{"compound": "PtTe5", "space_group": "P2/m", "method": "DFT-PBEsol", "lowest q = 0 optical phonon frequency ν_opt (minus sign if imaginary) [cm⁻¹]": 54.73}
{"compound": "RbLiTa2O6", "space_group": "Pmm2", "method": "PET-MAD-S 1.6 (machine-learned potential)", "lowest q = 0 optical phonon frequency ν_opt (minus sign if imaginary) [cm⁻¹]": 73.63}
{"compound": "HfFe4Pd", "space_group": "F-43m", "method": "DFT-r2SCAN", "lowest q = 0 optical phonon frequency ν_opt (minus sign if imaginary) [cm⁻¹]": 120.5}
{"compound": "LaRhP", "space_group": "I4_1md", "system": "uniaxially strained by -0.8% along [110]", "method": "DFT-HSE06", "lowest q = 0 optical phonon frequency ν_opt (minus sign if imaginary) [cm⁻¹]": 86.67}
{"compound": "GaAl3P3Sb", "space_group": "Cm", "system": "ε = -3% along [010], all other strain components zero", "method": "DFT-HSE06", "lowest q = 0 optical phonon frequency ν_opt (minus sign if imaginary) [cm⁻¹]": 61.21}
{"compound": "ordered Ba0.5Ca0.5S", "space_group": "P6_3/mmc", "method": "DFT-HSE06", "lowest q = 0 optical phonon frequency ν_opt (minus sign if imaginary) [cm⁻¹]": 59.18}
{"compound": "Ba2Tl2O5", "space_group": "Ima2", "system": "biaxial ε∥ = +2.4%, (001) plane", "method": "DFT-PBEsol", "lowest q = 0 optical phonon frequency ν_opt (minus sign if imaginary) [cm⁻¹]": -268.5}
{"compound": "Ca3SeC3", "space_group": "P-6m2", "method": "DFT-r2SCAN", "lowest q = 0 optical phonon frequency ν_opt (minus sign if imaginary) [cm⁻¹]": 88.63}
{"compound": "In3Al2AsSb4", "space_group": "R3m", "system": "biaxial ε∥ = +2%, (10-10) plane", "method": "SevenNet-0 (machine-learned potential)", "lowest q = 0 optical phonon frequency ν_opt (minus sign if imaginary) [cm⁻¹]": 25.13}
{"compound": "CoPd3", "space_group": "P4/mmm", "system": "+1% biaxial strain in the (001) plane", "method": "DFT-r2SCAN", "lowest q = 0 optical phonon frequency ν_opt (minus sign if imaginary) [cm⁻¹]": 97.73}
{"compound": "Mg2Cd2HgTe5", "space_group": "R3m", "system": "at a pressure of 1.5 GPa", "method": "PET-MAD-S 1.6 (machine-learned potential)", "lowest q = 0 optical phonon frequency ν_opt (minus sign if imaginary) [cm⁻¹]": 17.33}
{"compound": "Sc2InN3", "space_group": "Immm", "method": "DFT-r2SCAN", "lowest q = 0 optical phonon frequency ν_opt (minus sign if imaginary) [cm⁻¹]": 141.7, "average κL at 300 K [W/m-K]": 15.23, "average lattice thermal conductivity of the isotopically pure crystal at 300 K [W/m-K]": 15.24}